| Formula | Symmetry | Functional | Remark | Mixing energy relative to Ti₄NiCu₃ and Nb₄NiCu₃ in the Pmm2 structure [meV per atom] |
|---|---|---|---|---|
| Ti2Nb2NiCu3 | Pmm2 | BLYP | doubtful: it includes the strain energy of another functional's geometry | -8.060 |